Calculated properties

Task: estimate the HSE06-D3(BJ)//r2SCAN+rVV10 result for the ligand transfer F* + Si(CH3)3(OCH3) → OCH3* + SiF(CH3)3, which hands OCH3 to a top Si atom (originally bonded to 3 O and 1 F) on α-cristobalite SiO$_2$(101) with an F coverage of 4.9 nm⁻² (1.63 nm² supercell) (remark: not checked against measurements).
Answer: initial-state adsorption energy E$_{ads}$ (negative values indicate binding) -0.49 eV, energy change of reaction, separated reactants to products after desorption -0.29 eV, reaction energy from the separated reactants to the adsorbed products, before desorption -0.64 eV and desorption energy (E$_{des}$) of the gas-phase product 0.35 eV

Task: estimate the HSE06 result for Ti on Hf's site next to Zr on Hf's site in HfO2 [Pca21] (charge +1, spin 1/2, about C1 symmetry, nucleus: O with 1 Ti at 1.88 Å, 1 Hf at 2.22 Å and 1 Zr at 2.51 Å, 2.3 Å from the atom with the most spin) (remark: a lower, rearranged state exists; the electron may be partly the host's own).
Answer: ¹⁷O Fermi contact term -42.5 MHz, ¹⁷O anisotropic HFCC A$_{aniso}$ (A∥ = A$_{iso}$ + 2A_aniso) -53.9 MHz, e²qQ/h for ¹⁷O -5.12 MHz, EFG asymmetry parameter η 0.63, Voronoi spin population of the atom 0.337 electrons and integrated s spin density inside the atomic PAW sphere 0.008 electrons

Q: What does HSE06 give for the point defect Na$_{\mathrm{Al}}$ in sapphire (aluminum(III) oxide) (charge 0, spin 1, about C1 symmetry, nucleus: O with 4 Al at 1.84 to 2.05 Å, 2.77 Å from the atom with the most spin)?
A: The site-projected net spin of p character (PAW sphere) is 0.019 electrons.